Relaxed structures from a DFT study of Ru(dmbd)(CO)3 adsorbed on Ru(0001) precovered with 7.5 CO per nm²

They can include metastable forms and reference structures, such as a clean host or a free molecule. Learned potentials proposed many of the starting structures, and made any amorphous part.

A slab (C21H10O15Ru101), relaxed in rev-vdW-DF2 with the first 50 atoms held:
147
Lattice="13.5531 0 0 -6.7765 11.7373 0 0 0 25" pbc="T T F"
Ru 0 1.565 6
Ru 2.711 1.565 6
Ru 5.421 1.565 6
Ru 8.132 1.565 6
Ru 10.842 1.565 6
Ru -1.355 3.912 6
Ru 1.355 3.912 6
Ru 4.066 3.912 6
Ru 6.777 3.912 6
Ru 9.487 3.912 6
Ru -2.711 6.26 6
Ru 0 6.26 6
Ru 2.711 6.26 6
Ru 5.421 6.26 6
Ru 8.132 6.26 6
Ru -4.066 8.607 6
Ru -1.355 8.607 6
Ru 1.355 8.607 6
Ru 4.066 8.607 6
Ru 6.776 8.607 6
Ru -5.421 10.955 6
Ru -2.711 10.955 6
Ru 0 10.955 6
Ru 2.711 10.955 6
Ru 5.421 10.955 6
Ru 1.355 0.782 8.138
Ru 4.066 0.782 8.138
Ru 6.777 0.782 8.138
Ru 9.487 0.782 8.138
Ru 12.198 0.782 8.138
Ru 0 3.13 8.138
Ru 2.711 3.13 8.138
Ru 5.421 3.13 8.138
Ru 8.132 3.13 8.138
Ru 10.843 3.13 8.138
Ru -1.355 5.477 8.138
Ru 1.355 5.477 8.138
Ru 4.066 5.477 8.138
Ru 6.777 5.477 8.138
Ru 9.487 5.477 8.138
Ru -2.711 7.825 8.138
Ru 0 7.825 8.138
Ru 2.711 7.825 8.138
Ru 5.421 7.825 8.138
Ru 8.132 7.825 8.138
Ru -4.066 10.172 8.138
Ru -1.355 10.172 8.138
Ru 1.355 10.172 8.138
Ru 4.066 10.172 8.138
Ru 6.777 10.172 8.138
Ru 2.702 1.55 10.233
Ru 1.377 3.92 10.233
Ru 9.487 3.887 10.248
Ru 8.122 6.268 10.237
Ru -4.055 8.592 10.227
Ru 1.377 8.596 10.248
Ru -0.002 10.942 10.238
Ru -2.695 10.95 10.245
Ru 2.727 10.97 10.244
Ru 0.019 1.56 10.269
Ru 5.432 1.575 10.264
Ru 8.148 1.568 10.296
Ru 10.834 1.566 10.258
Ru -1.354 3.899 10.259
Ru 4.075 3.898 10.255
Ru 6.786 3.912 10.273
Ru 0.008 6.244 10.299
Ru -2.688 6.277 10.251
Ru 2.69 6.262 10.269
Ru 5.428 6.266 10.266
Ru -1.361 8.624 10.251
Ru 4.059 8.59 10.262
Ru 6.801 8.61 10.277
Ru 5.427 10.944 10.262
Ru -5.431 10.965 10.271
Ru 5.408 3.13 12.342
Ru 9.552 5.447 12.32
Ru -1.375 5.453 12.332
Ru -2.737 7.816 12.348
Ru 2.715 7.824 12.342
Ru 5.421 7.84 12.344
Ru 6.796 10.179 12.347
Ru 4.107 0.743 12.407
Ru 6.774 0.739 12.355
Ru 1.357 0.76 12.379
Ru 12.239 0.762 12.447
Ru 2.72 3.1 12.397
Ru 10.865 3.135 12.352
Ru 0.014 3.182 12.422
Ru 1.375 5.483 12.388
Ru 4.053 5.488 12.388
Ru 6.779 5.497 12.395
Ru 8.164 7.768 12.432
Ru -4.077 10.146 12.399
Ru 4.079 10.141 12.417
Ru -1.338 10.154 12.373
Ru 1.372 10.168 12.395
Ru 9.496 0.77 12.463
Ru 8.142 3.155 12.531
Ru 0.029 7.808 12.458
C 8.068 1.508 13.838
C 10.942 1.522 13.841
C -1.338 8.567 13.808
C -0.022 0.27 13.929
C 6.856 4.03 13.918
C 0.944 6.843 13.966
C 6.98 7.146 13.98
C 4.677 0.481 14.207
C 10.212 5.521 14.2
C 2.811 2.842 14.279
C -0.059 3.457 14.301
C 3.954 5.653 14.272
C -4.254 10.068 14.279
C 1.238 10.124 14.296
C 4.211 10.059 14.311
O 5.883 3.466 14.463
O 6.026 7.732 14.512
O -2.236 5.507 14.688
Ru 8.231 5.549 14.653
O 7.946 1.378 15.02
O 10.903 1.776 15.005
O -1.574 8.578 14.977
O 0.111 0.148 15.097
O 1.082 6.752 15.134
O 4.945 0.361 15.328
O 2.875 2.727 15.426
O -0.105 3.593 15.446
O 3.894 5.748 15.422
O -4.349 10.062 15.432
O 1.147 10.086 15.444
O 4.306 10.024 15.46
H 8.852 3.131 16.031
H 8.832 7.941 16.103
C 8.889 4.199 16.251
C 8.882 6.866 16.278
H 9.868 4.553 16.581
H -3.683 6.518 16.586
C 7.691 4.81 16.752
C 7.693 6.237 16.775
H 6.586 2.964 16.882
H 5.556 4.422 16.94
H 5.56 6.638 16.973
H 6.604 8.085 16.997
C 6.526 4.002 17.231
C 6.533 7.031 17.289
H 6.564 3.99 18.335
H 6.565 6.985 18.392

A slab (C21H10O15Ru101), relaxed in rev-vdW-DF2 with the first 50 atoms held:
147
Lattice="13.5531 0 0 -6.7765 11.7373 0 0 0 25" pbc="T T F"
Ru 0 1.565 6
Ru 2.711 1.565 6
Ru 5.421 1.565 6
Ru 8.132 1.565 6
Ru 10.842 1.565 6
Ru -1.355 3.912 6
Ru 1.355 3.912 6
Ru 4.066 3.912 6
Ru 6.777 3.912 6
Ru 9.487 3.912 6
Ru -2.711 6.26 6
Ru 0 6.26 6
Ru 2.711 6.26 6
Ru 5.421 6.26 6
Ru 8.132 6.26 6
Ru -4.066 8.607 6
Ru -1.355 8.607 6
Ru 1.355 8.607 6
Ru 4.066 8.607 6
Ru 6.776 8.607 6
Ru -5.421 10.955 6
Ru -2.711 10.955 6
Ru 0 10.955 6
Ru 2.711 10.955 6
Ru 5.421 10.955 6
Ru 1.355 0.782 8.138
Ru 4.066 0.782 8.138
Ru 6.777 0.782 8.138
Ru 9.487 0.782 8.138
Ru 12.198 0.782 8.138
Ru 0 3.13 8.138
Ru 2.711 3.13 8.138
Ru 5.421 3.13 8.138
Ru 8.132 3.13 8.138
Ru 10.843 3.13 8.138
Ru -1.355 5.477 8.138
Ru 1.355 5.477 8.138
Ru 4.066 5.477 8.138
Ru 6.777 5.477 8.138
Ru 9.487 5.477 8.138
Ru -2.711 7.825 8.138
Ru 0 7.825 8.138
Ru 2.711 7.825 8.138
Ru 5.421 7.825 8.138
Ru 8.132 7.825 8.138
Ru -4.066 10.172 8.138
Ru -1.355 10.172 8.138
Ru 1.355 10.172 8.138
Ru 4.066 10.172 8.138
Ru 6.777 10.172 8.138
Ru 5.427 1.541 10.248
Ru -0.001 1.55 10.239
Ru 4.064 3.914 10.246
Ru -2.701 6.249 10.239
Ru 5.412 10.96 10.246
Ru 2.712 1.569 10.268
Ru 8.13 1.577 10.263
Ru 10.87 1.552 10.273
Ru -1.344 3.908 10.25
Ru 1.359 3.908 10.252
Ru 6.788 3.899 10.26
Ru 9.479 3.915 10.276
Ru -0.008 6.252 10.257
Ru 2.717 6.267 10.273
Ru 5.414 6.268 10.261
Ru 8.143 6.263 10.274
Ru -4.056 8.611 10.264
Ru -1.35 8.596 10.257
Ru 1.357 8.605 10.273
Ru 4.085 8.6 10.254
Ru 6.775 8.588 10.252
Ru 0.002 10.945 10.251
Ru -5.416 10.964 10.264
Ru -2.704 10.952 10.267
Ru 2.693 10.955 10.268
Ru 1.33 0.772 12.318
Ru 9.483 0.783 12.324
Ru 2.729 3.138 12.314
Ru 2.713 7.825 12.334
Ru 8.133 7.826 12.305
Ru -4.078 10.163 12.318
Ru 1.346 10.165 12.315
Ru 12.207 0.716 12.444
Ru 4.012 0.794 12.424
Ru 6.812 0.765 12.432
Ru 0.028 3.076 12.415
Ru 5.405 3.108 12.396
Ru 8.136 3.142 12.358
Ru 10.842 3.125 12.404
Ru 4.07 5.438 12.354
Ru -1.35 5.461 12.396
Ru 1.405 5.455 12.415
Ru 6.807 5.455 12.44
Ru 9.475 5.452 12.374
Ru -2.753 7.799 12.433
Ru 0.023 7.833 12.418
Ru 6.826 10.143 12.376
Ru -1.366 10.157 12.412
Ru 4.063 10.166 12.37
Ru 5.456 7.827 12.526
C 8.06 4.883 13.921
C 5.522 6.22 13.861
C 4.19 8.68 13.925
C 11.03 0.041 13.996
C 3.329 0.978 14.187
C 1.939 5.327 14.236
C -3.351 7.612 14.223
C 7.444 10.164 14.235
C 7.078 0.711 14.308
C 0.197 2.722 14.264
C 5.352 3.147 14.299
C 10.723 3.159 14.3
C -1.175 5.556 14.286
C 0.293 8.135 14.274
C -1.722 10.233 14.278
O 9.984 0.56 14.437
O 3.18 8.116 14.423
Ru 5.379 10.239 14.722
O -5.049 10.16 14.799
O 5.334 6.098 15.032
O 8.195 4.773 15.091
O 2.986 1.075 15.293
O -3.665 7.523 15.338
O 0.302 2.56 15.408
O 2.208 5.262 15.361
O -1.079 5.596 15.436
O 0.459 8.298 15.407
O -1.917 10.265 15.417
O 7.233 0.664 15.452
O 5.322 3.179 15.451
O 10.663 3.169 15.452
H 2.843 9.856 16.009
H 0.449 0.095 16.3
C 3.796 10.319 16.272
C 6.224 11.415 16.419
H 3.718 11.358 16.59
H 12.231 0.415 16.651
H 3.656 7.657 16.753
C 4.819 9.47 16.784
H 7.394 8.292 16.903
C 6.125 10.064 16.867
H 5.389 7.388 17.067
C 4.55 8.07 17.233
H -5.31 9.828 17.214
C 7.305 9.284 17.368
H 4.358 8.11 18.32
H 7.175 9.123 18.451

A slab (C21H10O15Ru101), relaxed in rev-vdW-DF2 with the first 50 atoms held:
147
Lattice="13.5531 0 0 -6.7765 11.7373 0 0 0 25" pbc="T T F"
Ru 0 1.565 6
Ru 2.711 1.565 6
Ru 5.421 1.565 6
Ru 8.132 1.565 6
Ru 10.842 1.565 6
Ru -1.355 3.912 6
Ru 1.355 3.912 6
Ru 4.066 3.912 6
Ru 6.777 3.912 6
Ru 9.487 3.912 6
Ru -2.711 6.26 6
Ru 0 6.26 6
Ru 2.711 6.26 6
Ru 5.421 6.26 6
Ru 8.132 6.26 6
Ru -4.066 8.607 6
Ru -1.355 8.607 6
Ru 1.355 8.607 6
Ru 4.066 8.607 6
Ru 6.776 8.607 6
Ru -5.421 10.955 6
Ru -2.711 10.955 6
Ru 0 10.955 6
Ru 2.711 10.955 6
Ru 5.421 10.955 6
Ru 1.355 0.782 8.138
Ru 4.066 0.782 8.138
Ru 6.777 0.782 8.138
Ru 9.487 0.782 8.138
Ru 12.198 0.782 8.138
Ru 0 3.13 8.138
Ru 2.711 3.13 8.138
Ru 5.421 3.13 8.138
Ru 8.132 3.13 8.138
Ru 10.843 3.13 8.138
Ru -1.355 5.477 8.138
Ru 1.355 5.477 8.138
Ru 4.066 5.477 8.138
Ru 6.777 5.477 8.138
Ru 9.487 5.477 8.138
Ru -2.711 7.825 8.138
Ru 0 7.825 8.138
Ru 2.711 7.825 8.138
Ru 5.421 7.825 8.138
Ru 8.132 7.825 8.138
Ru -4.066 10.172 8.138
Ru -1.355 10.172 8.138
Ru 1.355 10.172 8.138
Ru 4.066 10.172 8.138
Ru 6.777 10.172 8.138
Ru 1.372 3.918 10.23
Ru 9.483 3.885 10.246
Ru 8.121 6.266 10.237
Ru -4.057 8.595 10.229
Ru -1.361 8.624 10.25
Ru 1.376 8.596 10.249
Ru -0.002 10.944 10.239
Ru -2.705 10.952 10.247
Ru 2.722 10.966 10.246
Ru 0.004 1.564 10.251
Ru 2.704 1.554 10.252
Ru 5.428 1.573 10.266
Ru 8.145 1.57 10.297
Ru 10.848 1.557 10.292
Ru -1.354 3.904 10.26
Ru 4.072 3.901 10.257
Ru 6.783 3.912 10.274
Ru 0.006 6.247 10.297
Ru -2.691 6.277 10.25
Ru 2.691 6.264 10.268
Ru 5.425 6.267 10.268
Ru 4.056 8.593 10.265
Ru 6.795 8.608 10.282
Ru -5.427 10.955 10.254
Ru 5.428 10.953 10.256
Ru 5.404 3.13 12.342
Ru 9.547 5.447 12.32
Ru -1.382 5.459 12.333
Ru -2.738 7.815 12.347
Ru 2.713 7.827 12.343
Ru 5.418 7.846 12.343
Ru 6.778 10.178 12.316
Ru 4.106 0.746 12.407
Ru 6.764 0.736 12.359
Ru 1.314 0.766 12.411
Ru 12.207 0.771 12.387
Ru 2.724 3.12 12.391
Ru 10.857 3.136 12.364
Ru 0.003 3.174 12.417
Ru 1.373 5.486 12.384
Ru 4.049 5.492 12.393
Ru 6.776 5.497 12.398
Ru 8.162 7.765 12.434
Ru -4.086 10.135 12.401
Ru -1.34 10.162 12.372
Ru 1.373 10.169 12.393
Ru 4.098 10.158 12.429
Ru 9.491 0.77 12.469
Ru 8.137 3.155 12.534
Ru 0.026 7.81 12.457
C 8.047 1.505 13.838
C 10.925 1.559 13.816
C -1.326 8.578 13.807
C 6.847 4.027 13.917
C 0.932 6.841 13.966
C 6.984 7.143 13.986
C 4.638 0.489 14.221
C 0.741 0.606 14.221
C 10.205 5.529 14.2
C 2.852 2.938 14.282
C -0.071 3.526 14.283
C 3.962 5.705 14.272
C -4.254 9.984 14.274
C 1.324 10.103 14.297
C 4.347 10.154 14.313
O 5.874 3.465 14.463
O 6.042 7.74 14.523
O -2.242 5.531 14.687
Ru 8.228 5.536 14.658
O 7.938 1.371 15.021
O 10.97 1.7 15.001
O -1.558 8.595 14.977
O 1.069 6.744 15.133
O 4.887 0.37 15.346
O 0.471 0.519 15.346
O 2.93 2.853 15.43
O -0.107 3.697 15.424
O 3.903 5.824 15.421
O -4.344 9.952 15.429
O 1.281 10.051 15.448
O 4.506 10.161 15.456
H 8.867 3.106 16.012
H 8.819 7.911 16.135
C 8.898 4.172 16.241
C 8.875 6.836 16.297
H 9.875 4.53 16.572
H -3.689 6.488 16.602
C 7.697 4.769 16.751
C 7.688 6.195 16.787
H 6.602 2.915 16.867
H 5.564 4.367 16.936
H 5.553 6.579 16.99
H 6.584 8.033 17.021
C 6.537 3.949 17.224
C 6.523 6.977 17.308
H 6.575 3.929 18.328
H 6.556 6.926 18.411

A slab (C21H10O15Ru101), relaxed in rev-vdW-DF2 with the first 50 atoms held:
147
Lattice="13.5531 0 0 -6.7765 11.7373 0 0 0 25" pbc="T T F"
Ru 0 1.565 6
Ru 2.711 1.565 6
Ru 5.421 1.565 6
Ru 8.132 1.565 6
Ru 10.842 1.565 6
Ru -1.355 3.912 6
Ru 1.355 3.912 6
Ru 4.066 3.912 6
Ru 6.777 3.912 6
Ru 9.487 3.912 6
Ru -2.711 6.26 6
Ru 0 6.26 6
Ru 2.711 6.26 6
Ru 5.421 6.26 6
Ru 8.132 6.26 6
Ru -4.066 8.607 6
Ru -1.355 8.607 6
Ru 1.355 8.607 6
Ru 4.066 8.607 6
Ru 6.776 8.607 6
Ru -5.421 10.955 6
Ru -2.711 10.955 6
Ru 0 10.955 6
Ru 2.711 10.955 6
Ru 5.421 10.955 6
Ru 1.355 0.782 8.138
Ru 4.066 0.782 8.138
Ru 6.777 0.782 8.138
Ru 9.487 0.782 8.138
Ru 12.198 0.782 8.138
Ru 0 3.13 8.138
Ru 2.711 3.13 8.138
Ru 5.421 3.13 8.138
Ru 8.132 3.13 8.138
Ru 10.843 3.13 8.138
Ru -1.355 5.477 8.138
Ru 1.355 5.477 8.138
Ru 4.066 5.477 8.138
Ru 6.777 5.477 8.138
Ru 9.487 5.477 8.138
Ru -2.711 7.825 8.138
Ru 0 7.825 8.138
Ru 2.711 7.825 8.138
Ru 5.421 7.825 8.138
Ru 8.132 7.825 8.138
Ru -4.066 10.172 8.138
Ru -1.355 10.172 8.138
Ru 1.355 10.172 8.138
Ru 4.066 10.172 8.138
Ru 6.777 10.172 8.138
Ru 1.372 3.918 10.23
Ru 9.483 3.885 10.246
Ru 8.121 6.266 10.238
Ru -4.057 8.595 10.229
Ru -1.361 8.624 10.25
Ru 1.376 8.596 10.249
Ru -0.002 10.944 10.239
Ru -2.705 10.952 10.247
Ru 2.723 10.967 10.246
Ru 0.005 1.564 10.25
Ru 2.704 1.554 10.252
Ru 5.428 1.573 10.266
Ru 8.146 1.57 10.297
Ru 10.848 1.557 10.292
Ru -1.354 3.904 10.26
Ru 4.072 3.901 10.257
Ru 6.783 3.912 10.273
Ru 0.006 6.247 10.297
Ru -2.692 6.277 10.251
Ru 2.691 6.264 10.268
Ru 5.424 6.267 10.268
Ru 4.056 8.593 10.265
Ru 6.795 8.608 10.282
Ru -5.427 10.954 10.254
Ru 5.428 10.953 10.255
Ru 5.404 3.13 12.341
Ru 9.547 5.447 12.322
Ru -1.382 5.46 12.332
Ru -2.737 7.815 12.347
Ru 2.712 7.826 12.344
Ru 5.418 7.846 12.343
Ru 6.778 10.177 12.317
Ru 4.107 0.746 12.407
Ru 6.764 0.736 12.36
Ru 1.315 0.766 12.411
Ru 12.207 0.77 12.387
Ru 2.724 3.119 12.391
Ru 10.857 3.136 12.364
Ru 0.003 3.174 12.417
Ru 1.373 5.487 12.384
Ru 4.049 5.491 12.392
Ru 6.775 5.497 12.398
Ru 8.161 7.765 12.434
Ru -4.086 10.135 12.401
Ru -1.34 10.162 12.372
Ru 1.373 10.17 12.393
Ru 4.098 10.158 12.429
Ru 9.491 0.77 12.469
Ru 8.137 3.155 12.533
Ru 0.027 7.81 12.456
C 8.048 1.506 13.838
C 10.928 1.56 13.816
C -1.324 8.577 13.808
C 6.848 4.026 13.917
C 0.948 6.854 13.963
C 6.98 7.139 13.984
C 4.645 0.482 14.218
C 0.734 0.603 14.219
C 10.205 5.536 14.201
C 2.851 2.926 14.281
C -0.068 3.532 14.283
C 3.964 5.691 14.273
C -4.25 9.984 14.275
C 1.316 10.112 14.297
C 4.344 10.149 14.313
O 5.874 3.464 14.463
O 6.038 7.737 14.521
O -2.243 5.541 14.69
Ru 8.226 5.536 14.657
O 7.944 1.376 15.022
O 10.973 1.7 15.001
O -1.554 8.595 14.978
O 1.09 6.761 15.13
O 4.895 0.361 15.343
O 0.464 0.515 15.343
O 2.929 2.835 15.429
O -0.101 3.708 15.423
O 3.906 5.801 15.422
O -4.336 9.952 15.43
O 1.269 10.065 15.447
O 4.501 10.153 15.457
H 8.893 3.112 16.008
H 8.782 7.916 16.139
C 8.91 4.178 16.24
C 8.852 6.841 16.299
H 9.881 4.549 16.575
H -3.707 6.506 16.604
C 7.701 4.758 16.749
C 7.674 6.184 16.788
H 6.633 2.889 16.861
H 5.574 4.326 16.937
H 5.535 6.539 17.002
H 6.547 8.008 17.021
C 6.553 3.921 17.221
C 6.501 6.952 17.312
H 6.595 3.898 18.325
H 6.543 6.905 18.415
